Calculated properties

crystal  symmetry  system  method  density of states within about 0.4 eV of the Fermi level [states/eV per atom]
MoW6Nb  Cmmm  Hf atom occupying a W lattice site (Hf(W)) (site 2 of 3), 1 in 24  r²SCAN  0.405
Cu3Au-type Cu3Pd  -  Li atom occupying a Cu lattice site (Li(Cu)), 16.7% Li  LDA  0.299